Task: estimate the HISS+SOC result for a film, in (0001) orientation, of Ir (thickness ~13 Å, Ru replacing the outermost Ir atoms).
Answer: electron work function 4.90 eV

Q: What does hybrid DFT (HSE06) give for the (110) facet of NiAlGe (nickel aluminum germanide) (F-43m, No. 216) (t_film = 7.9 Å)?
A: The electron work function is 4.88 eV.